Computed values

Crystal & Symmetry & System & measured & Method & Remark & Result \\
\hline
MgZnSe2 & R3m & (11-20) surface, 8.1 Å film & - & r2SCAN & - & calculated band gap 2.96 eV \\
Ti$_2$NbCAs$_2$ & P3m1, trigonal & Zr incorporated on the Ti sublattice (Zr$_{\mathrm{Ti}}$) (6-fold site), substitution level 1/8 & - & SevenNet-0 (machine-learned potential) & - & substitutional energy -0.24 eV \\
SiGeO$_4$ (100) & P2$_1$, monoclinic & film 4.4 angstroms in thickness & - & LDA & - & electron affinity χ 4.70 eV \\
BiInSe3 & R3m & sheet, 1 layer & - & PBE+D3(BJ) & doubtful & ionization potential (IP) 5.71 eV \\
MgPbS$_2$ (010) & Pmmn, orthorhombic & film 14.2 angstroms in thickness & - & PBEsol & - & specific surface energy 0.23 J m-2 \\
Zn$_2$GeS$_4$ (101) & I-42m, tetragonal & film 4.7 angstroms in thickness & - & HSE06@PBE & - & calculated minimum direct band gap 4.084 eV \\
LaScAl2O6 & Imm2 & - & - & r2SCAN & - & V/N 10.3 Å³ per atom \\
B$_4$N$_3$P & R-3m, rhombohedral & two-dimensional structure, 3L & - & HSE06@PBE & - & calculated band gap 3.86 eV \\
bromellite (BeO) & - & (11-20) face, film 13.5 angstroms in thickness & bulk BeO (P63mc): band gap 10.5 eV & PBE & doubtful & calculated band gap 6.84 eV \\
Rh2O3(II)-type In$_2$O$_3$ (010) & - & film 5.5 angstroms in thickness & In2O3 (Ia-3): ionisation energy 8.15 eV & r²SCAN+D3(BJ)-ATM & - & ionization potential (IP) 6.49 eV \\
AlBN$_2$ & Amm2, orthorhombic & - & - & r²SCAN+rVV10 & - & avg. distance from Al to its 3 NNs 1.777 angstrom \\
LiSr2CoN2 & P42/mnm & - & - & HSEsol & - & calculated largest gap near E$_F$ 1.456 eV; calculated occupied-unoccupied gap 1.456 eV; highest spin magnetic moment among all atomic sites 1.805 μB \\
SrCaSn$_2$O$_6$ & Fm-3m, cubic & - & - & MACE-MPA-0 (machine-learned potential) & - & enthalpy of formation -2.28 eV atom⁻¹ \\
pyrite CoS$_2$ (001) & - & film 10.8 angstroms in thickness & - & PBEsol & - & magnetic moment 0.00 μB/atom \\
Fe2Co & Fmmm & - & - & PBEsol & - & enthalpy of formation 0.01 eV atom⁻¹ \\
alpha-MnSO$_4$ & - & - & - & PBE & - & magnetic moment 0.83 μB/atom \\
HgLi$_3$ (110) & Fm-3m, cubic & film 6.9 angstroms in thickness & - & PBE & - & average nearest-neighbour interatomic distance 2.760 angstrom; film thickness t from the outermost nuclear positions 4.671 angstrom; shortest interatomic distance d$_{min}$ 2.713 angstrom \\
AgGaSbCl (11-20) & R3m, rhombohedral & film 6.5 angstroms in thickness & - & HSE06+D3(BJ) & - & calculated band gap 1.80 eV \\
Cs$_2$AlGaS$_4$ & C2, monoclinic & - & - & LDA & - & V/N 28.4 Å³ per atom \\
anti-CdCl2-type Cs2O & R-3m & (11-20) surface, 6.2 Å film & - & PBEsol & - & specific surface energy 0.23 J m-2 \\
A-type Y$_2$O$_3$ (11-20) & - & film 7.3 angstroms in thickness & - & LDA & - & ionization potential (IP) 4.75 eV \\
CsTlClI & P4mm, tetragonal & neutral Cs antisite on the Tl site (Cs$_{\mathrm{Tl}}$), supercell size: 32 atoms & - & PBEsol & - & mean outward displacement of first-shell atoms from the defect site 0.314 angstrom; largest displacement of a host atom 0.314 angstrom \\
Li$_2$AuNiO$_4$ (100) & I-4m2, tetragonal & film 6.5 angstroms in thickness & - & r2SCAN & - & DOS within ~0.2 eV of E$_F$ 0.305 states/eV per atom \\
InBi (100) & P4/nmm, tetragonal & film 14.7 angstroms in thickness & - & PBEsol & - & specific surface energy 0.52 J m-2 \\
MoSeTe & Pm, monoclinic & - & - & rev-vdW-DF2 & - & calculated band gap 0.00 eV \\
Zn2SSe & P3m1 & neutral Zn vacancy (site 6 of 6), 36-atom cell & - & PBE & - & mean outward displacement of first-shell atoms from the defect site -0.159 angstrom; largest displacement of a host atom 0.159 angstrom \\
Hg$_2$ZnTe$_3$ & C2, monoclinic & neutral Hg antisite on the Zn site (Hg$_{\mathrm{Zn}}$), (100) biaxial strain ε = -2% (indexed on the ordered crystal's axes), 24 atoms per cell & - & PBEsol & - & mean outward displacement of first-shell atoms from the defect site 0.122 angstrom; largest displacement of a host atom 0.200 angstrom \\
Mn2CoIrSi2 & Pmc21 & - & - & r²SCAN+rVV10 & - & magnetic moment 1.22 μB/atom \\
BaPbS$_2$ & P2$_1$/c, monoclinic & - & - & PET-OMat-S (machine-learned potential) & - & modulus of rigidity (Hill average) 14.99 GPa; VRH Young's modulus 38.11 GPa; highest Γ-point phonon frequency of the simulation cell 231.2 cm⁻¹; ν$_H$ 0.271; polycrystalline longitudinal sound velocity 2.994 km/s; polycrystalline transverse sound velocity 1.678 km/s \\
In$_4$AlP$_4$As & Cm, monoclinic & - & - & PET-OMat-S+D3(BJ) (machine-learned potential) & - & polycrystalline transverse sound velocity 2.657 km/s; Debye temperature (elastic) 302.3 K \\
TaNbC$_2$ & Pmm2, orthorhombic & P incorporated on the C sublattice (P$_{\mathrm{C}}$) (next to 2 Nb and 4 Ta), substitution level 1/16 & - & PBEsol & - & substitutional energy -0.45 eV \\
ferruccite (NaBF$_4$) & - & (001) face, film 10.3 angstroms in thickness & - & HSE06@PBE & - & ionization potential (IP) 11.12 eV \\